Q: What does r2SCAN+U+rVV10 give for monoclinic AgCrI₄ (C2/m)?
A: The calculated energy gap is 0.00 eV.

Task: estimate the r2SCAN result for tetragonal HfZrCu₂Sn₄ (P4mm).
Answer: calculated energy gap 0.00 eV

Q: What does HSE06 give for V2Cr2Al (R-3m)?
A: The calculated energy gap is 0.00 eV.

Q: What does HSE06 give for Ni3Pd5 (P4/mmm)?
A: The calculated energy gap is 0.00 eV.